First-principles data

* Ag2In (P63/mmc): DFT (PBE) E_form -0.01 eV atom⁻¹
* InGaSb2 (P3m1): DFT (r2SCAN) E_form -0.20 eV atom⁻¹
* cobalt hafnium tantalum germanide Co₄HfTaGe₄ (Cmmm): MACE-MPA-0 (machine-learned potential) E_form -0.24 eV atom⁻¹
* Au₄N₃Cl₃ (C2): DFT (PBEsol) (remark: doubtful) E_form 0.65 eV atom⁻¹
* Zn5STe4 (R3m): DFT-LDA E_form -0.32 eV atom⁻¹
* Cs₂SnBrClI₄ (I4mm): DFT (r2SCAN) E_form -1.37 eV atom⁻¹
* WSSe, two-dimensional (2D) nanosheet: DFT (PBE) E_form -0.70 eV atom⁻¹
* SrHgPI (Pmm2): r2SCAN+D3(BJ)-ATM E_form -0.93 eV atom⁻¹
* GeBi₃SbTe₇ (P3m1): DFT-LDA E_form -0.16 eV atom⁻¹
* Nb₄BPSe₂ (P-3m1): SevenNet-l3i5 (machine-learned potential) (remark: doubtful: it relaxed to a cell whose proportions differ from the given one's by over 8%) E_form -0.70 eV atom⁻¹
* gold tin antimonide AuSn₂Sb₂ (C2/c): DFT (PBE) E_form 0.01 eV atom⁻¹
* ordered Ta₀.₅Nb₀.₅Co₃ (P4/mmm): DFT-LDA E_form -0.29 eV atom⁻¹